DFT results

Task: estimate the PBEsol+D3 result for monoclinic MgZnO₂ in Cm ((001) biaxial strain, ε = +1.6%).
Answer: mean electron mass 0.25 m_e

Q: What does optPBE-vdW give for monoclinic C₁₀Br₈N₂ in P2₁/c (remark: doubtful)?
A: The mean electron mass is 2.77 m_e.

Q: What does r2SCAN+SOC give for A-type lanthanum sesquioxide ([11̄00]–[0001] shear strain: +1.5%) (remark: doubtful)?
A: The mean electron mass is 1.33 m_e.

Task: estimate the r2SCAN+D3(BJ) result for monoclinic Ge₂H₈N₂ in P2₁/c (under 2 GPa).
Answer: mean electron mass 0.61 m_e